{"formula": "Sm₂(CN₂)NCl", "sg": "Cmmm", "xc": "r2SCAN shifted to the HSE06 gap", "a-axis refractive index at 589 nm": 2.24, "RI at 589 nm (along b)": 2.32, "RI at 589 nm (along c)": 2.19}
{"formula": "K2Zn3SiAs4", "sg": "C222", "xc": "r2SCAN shifted to the HSE06 gap", "long-wavelength refractive index": 2.92, "electronic contribution to the dielectric constant": 8.52, "n at 589 nm": 3.27, "birefringence in the long-wavelength limit": 0.275, "Δn(589 nm)": 0.479, "E_onset (direct absorption, α = 1/μm) [eV]": 1.62}
{"formula": "BaCa₂Bi₂O₇", "sg": "I4/mmm", "xc": "HSE06", "calculated band gap including spin-orbit coupling [eV]": 0.00}
{"formula": "Mg₂AgIn₂", "sg": "Amm2", "xc": "r2SCAN", "number of electrons in occupied 4d states per Ag atom": 9.8, "silver 4d band centre (filled states only, Fermi level at zero) [eV]": -5.37, "number of electrons in occupied 5s states per In atom": 1.4, "indium 5s band centre (filled states only, Fermi level at zero) [eV]": -5.60, "number of electrons in occupied 5p states per In atom": 2.8, "indium 5p band centre (filled states only, Fermi level at zero) [eV]": -3.07}
{"formula": "Ta₄BC", "sg": "P2/m", "xc": "r2SCAN", "density of electronic states at ε_F [per eV per atom]": 0.51}
{"formula": "LiMgN", "sg": "Pnma", "xc": "r2SCAN", "m*_DOS (electrons) [mₑ]": 0.56, "CB effective density of states at 300 K [cm⁻³]": 1.1e+19, "E_CB2 − E_CB1 [eV]": 0.00, "effective mass (holes) [mₑ]": 1.5, "hole density-of-states effective mass [mₑ]": 3.0, "effective density of states in the valence band at 300 K [cm⁻³]": 1.3e+20}
{"formula": "CsUSe₂", "sg": "R-3m", "xc": "r2SCAN+rVV10", "density of electronic states at ε_F [per eV per atom]": 0.10}
{"formula": "SrCrAmNbO₆", "sg": "F-43m", "xc": "r2SCAN+U", "m(Cr) [Bohr magnetons]": -2.31, "m(Am) [Bohr magnetons]": 6.36, "m(Nb) [Bohr magnetons]": 0.07}
{"formula": "Na₂ThGeSe₄", "sg": "P2/m", "xc": "r2SCAN+rVV10", "calculated VBM–CBM gap [eV]": 1.60}
{"formula": "WIrZn", "sg": "P4/nmm", "xc": "r2SCAN", "V_zz at the W nucleus [×10²¹ V/m²]": -3.34, "EFG asymmetry parameter η at the W site": 0.00, "V_zz at the Zn nucleus [×10²¹ V/m²]": 1.65, "EFG asymmetry parameter η at the Zn site": 0.00, "magnitude of e²qQ/h at the Zn site [MHz]": 4.88, "highest Zn NQR frequency [MHz]": 1.46}
{"formula": "V₄OF₁₁", "sg": "P1", "xc": "r2SCAN+U", "V_zz at the O nucleus [×10²¹ V/m²]": 0.46, "EFG asymmetry parameter η at the O site": 0.53, "magnitude of e²qQ/h at the O site [MHz]": 0.284, "highest O NQR frequency [MHz]": 0.081}
{"formula": "BaCa₂Au", "sg": "Cmcm", "xc": "r2SCAN", "calculated VBM–CBM gap [eV]": 0.00}
{"formula": "Ru₄AlSi₃", "sg": "I4/mmm", "case": "Ru-99 Moessbauer spectrometry", "xc": "r2SCAN", "Ru isomer shift relative to Ru metal [mm/s]": -0.43, "nuclear quadrupole coupling constant of ruthenium [mm/s]": -0.09, "V_zz at the Ru nucleus [×10²¹ V/m²]": -1.10, "EFG asymmetry parameter η at the Ru site": 0.51}
{"formula": "Nb₂Co₃Ni₃", "sg": "Pmmm", "xc": "r2SCAN", "m(Nb) [Bohr magnetons]": -0.15}
{"formula": "SrSiTeO₆", "sg": "P312", "xc": "HSE06", "calculated VBM–CBM gap [eV]": 5.42}
{"formula": "Ti₁₂Nb₆Ir", "sg": "R-3", "xc": "r2SCAN", "number of electrons in occupied 3d states per Ti atom": 2.8, "titanium 3d band centre (filled states only, Fermi level at zero) [eV]": -1.23, "number of electrons in occupied 4d states per Nb atom": 4.5, "niobium 4d band centre (filled states only, Fermi level at zero) [eV]": -1.76, "number of electrons in occupied 5d states per Ir atom": 7.9, "iridium 5d band centre (filled states only, Fermi level at zero) [eV]": -3.58}
{"formula": "RbCuScSe3", "sg": "Cmcm", "xc": "HSE06", "calculated VBM–CBM gap [eV]": 0.00}
{"formula": "CoNi", "sg": "Pnma", "xc": "r2SCAN", "cell volume per atom [Å3/atom]": 10.6}
{"formula": "BaMg2Bi2", "sg": "P-3m1", "xc": "r2SCAN shifted to the HSE06 gap + SOC", "refractive index at 589 nm (E ⊥ c)": 4.21, "RI at 589 nm (along c)": 3.71}
{"formula": "CoFeTi₄S₈", "sg": "P-1", "xc": "r2SCAN", "G [GPa]": 53.6, "Young's modulus (Y) [GPa]": 130, "Poisson's ratio": 0.21, "theoretical density [g/cm³]": 4.01, "bulk modulus [GPa]": 74.9, "universal anisotropy": 0.27}
{"formula": "NiAu6Zn5", "sg": "Immm", "xc": "r2SCAN", "L*": 88, "a* value": 1, "yellowness (b*)": 9, "colour coordinate C* (CIELAB)": 9}
{"formula": "Y₂Rh₂Ir₃B₄", "sg": "Fmmm", "xc": "r2SCAN", "enthalpy of formation [eV/atom]": -0.80}
{"formula": "NbVCo₂Sn₂", "sg": "Pm", "xc": "r2SCAN", "r2SCAN band gap without spin-orbit coupling [eV]": 0.88}
{"formula": "BaCa₂Zr₂O₇", "sg": "Imm2", "xc": "r2SCAN", "minimum Zr–O interatomic distance [angstrom]": 2.04, "minimum Ca–O interatomic distance [angstrom]": 2.23, "minimum Ba–O interatomic distance [angstrom]": 2.93}